r²SCAN+U predicts that Cu3VO3 (P-3) has a cell volume per atom of 11.3 Å³ per atom. r²SCAN+rVV10 predicts that PbZr3O2 (Pc) has a formation energy of -2.02 eV per atom. r²SCAN+DMFT at 600 K with U = 7.2 eV and a fixed double counting, paramagnetic predicts that Fe9Al13Ge2 (C2/m) (u: 7.2, double counting: fixed, bands: r2scan, kelvin: 600) has an energy gap from paramagnetic DMFT of 0.0 eV, a DMFT mass enhancement of 1.22 and a DMFT-calculated electronic heat capacity coefficient per f.u. of 11.8 mJ/(mol K²). r²SCAN+rVV10 predicts that ordered InAs0.8P0.2 (I4/m) has a cell volume per atom of 22.2 Å³ per atom. DFT (r2SCAN) predicts that the (110) surface of CdZnS2 (Pna21) has a γ_surf of 0.46 J/m². DFT (r2SCAN) gives FeCo3Al4 (P4/mmm) a formation energy of -0.44 eV per atom. DFT (r2SCAN) predicts that CuMnN (P4/mmm) has a D_calc of 6.97 g/cc, an energy relative to competing phases of 143 meV atom⁻¹, a cohesive energy of the solid of 4.22 eV per atom and a Fermi-level density of states of 0.25 per eV per atom. DFT (r2SCAN) predicts that NbAuSn2 (P-3) has a D_calc of 9.84 g/cc, an energy relative to competing phases of 81 meV atom⁻¹, a cohesive energy of the solid of 4.16 eV per atom and a Fermi-level density of states of 0.44 per eV per atom. r²SCAN+U gives CuZnO2 (Pnnm) a largest atomic magnetic moment of 0.65 μB, a saturation magnetization of 0.00 T and an energy of the lowest non-ferromagnetic order relative to the ferromagnetic state of -10 meV per magnetic atom. DFT (r2SCAN) predicts that In2WN2 (R-3m) has a formation energy of -0.15 eV per atom. a fit to the RPA's screening (on r²SCAN's bands) predicts that YBeSiBO6 (P-1) has a screening wavenumber of 1.51 Å⁻¹. r²SCAN+rVV10 predicts that Au2ZrOSe4 (Pm) has a calculated electronic band gap of 0.65 eV. r²SCAN+U gives ZnNiO3 (R-3) a cell volume per atom of 9.4 Å³ per atom. r²SCANh predicts that La3SbO3 (C2/m) has a calculated min. direct gap of 1.57 eV, a D_calc of 6.28 g/cc and an energy relative to competing phases of -11 meV atom⁻¹. DFT (r2SCAN) gives WMn2AlC (P4/mmm) a cell volume per atom of 12.9 Å³ per atom. r²SCAN+rVV10 gives MgPd5P4 (P21/c) a cell volume per atom of 15.8 Å³ per atom. DFT (r2SCAN) gives Ba6Hf3TaMoTcO18 (Pm) a cell volume per atom of 14.1 Å³ per atom. DFT (r2SCAN) gives HfNb5C4 (C2/m) a D_calc of 8.59 g/cc, an energy relative to competing phases of 70 meV atom⁻¹, a cohesive energy of the solid of 7.55 eV per atom and a Fermi-level density of states of 0.37 per eV per atom. r²SCAN+rVV10 gives CuAl2Sn2P5 (C2) a formation energy of -0.35 eV per atom. r²SCAN+rVV10 gives Al2WO6 (P4_2/mnm) (no spin) a calculated min. direct gap of 2.00 eV. r²SCAN+U+rVV10 predicts that Mo4SeF16 (P-1) has a D_calc of 4.24 g/cc. hybrid DFT (HSE06) predicts that CN2S2Cl2 (P2_1/m) has a calculated electronic band gap of 1.84 eV. r²SCAN+U gives Lu2CuO4 (I4/mmm) a net magnetization per magnetic atom after relaxation of the spin directions of 0.00 μB. vdW-DF3-opt2 predicts that AgCuSb2Te2S2 (Cmc2_1) has a calculated electronic band gap of 0.47 eV. DFT (r2SCAN) predicts that the (31-1) Ca3TbAlTi3O12 surface (Pc) has a γ_surf of 1.39 J/m². HSEsol predicts that NaTi(HF2)F4 (C2/c) has a calculated min. direct gap of 6.96 eV, a D_calc of 2.09 g/cc and an energy relative to competing phases of 48 meV atom⁻¹. DFT (r2SCAN) gives NbNiSi (Pnma) a rigidity modulus of 104 GPa and an elastic modulus (E) of 270 GPa. DFT (r2SCAN) gives AgRuTaO5 (Pc) a cell volume per atom of 11.8 Å³ per atom. DFT (r2SCAN) gives Mn2CoPd2 (I4/mmm) a rigidity modulus of 65 GPa and an elastic modulus (E) of 170 GPa. hybrid DFT (HSE06) predicts that double perovskite Nd2CoMnO6 has a D_calc of 7.19 g/cc. DFT (r2SCAN) predicts that Au2O (Pn-3m) (no spin) has a D_calc of 12.88 g/cc and a cohesive energy of the solid of 3.17 eV per atom. DFT (r2SCAN) predicts that YRh(BO3)2 (P2/c) has a calculated electronic band gap of 1.42 eV.